DFT results

Calculations on the Al-Ga pair ($\mathrm{Al_{Hf}}$–$\mathrm{Ga_{Hf}}$) in hafnium zirconate (Pc, monoclinic) (polar orthorhombic phase, Hf and Zr in alternate (001) planes, charge -1, spin 1/2, about C1 symmetry, nucleus: Ga with 4 O at 1.90 to 1.96 Å, part of the defect, 2.76 Å from the atom with the most spin) with r²SCAN on HSE06 geometries (remark: this charge is never the stable one) yield an e²qQ/h for ⁶⁹Ga of 23.3 MHz and a local spin population from Voronoi analysis of -0.001 electrons.